Simulation summary

- scheelite yttrium lithium fluoride, temperature: 100: hybrid DFT (HSE06) highest principal lattice thermal conductivity at 100 K from the Peierls–Boltzmann equation with the HSE06 hybrid functional 32.22 W m-1 K-1, κL,avg (100 K, isotopically pure, BTE, HSE06) 28.27 W m-1 K-1, 4ph share of the total scattering rate of heat-carrying phonons at 100 K (HSE06 phonon BTE) 1.0 %, mean free path above which phonons carry half of the heat at 100 K (Boltzmann transport, HSE06) 263.6 nm, lattice thermal conductivity along the a axis at 100 K from the Boltzmann transport equation with HSE06 26.23 W m-1 K-1, κph,b (100 K, HSE06 BTE) 26.23 W m-1 K-1